First-principles data

PBEsol run on ScYAl2O6 (scandium yttrium aluminum oxide) (space group R3) finished: density = 4.734 g/cm³, mean distance to the nearest neighbour = 1.931 Å, lattice constant a = 5.169 Å, lattice constant c = 12.91 Å, mean distance from the Y site to its 6 nearest neighbours = 2.326 Å
PBEsol run on intermetallic AuNi3 (space group R-3m) finished: density = 12.52 g/cm³, mean distance to the nearest neighbour = 2.473 Å, lattice constant a = 2.636 Å, lattice constant c = 24.68 Å, mean distance from the Ni site to its 12 nearest neighbours = 2.574 Å